DFT results

Crystal	Space group	System	Theory	Remark	Reciprocal of the direction-averaged inverse hole effective mass [m_0]
cubic strontium calcium yttrium oxide (SrCaY4O8)	No. 216	(001) plane strained biaxially by -1.6%	PBEsol	doubtful	1.505
orthorhombic strontium bismuth tantalum oxide (Sr2BiTaO6)	No. 38	constrained to the Ba2BiTaO6 lattice	rSCAN	-	0.730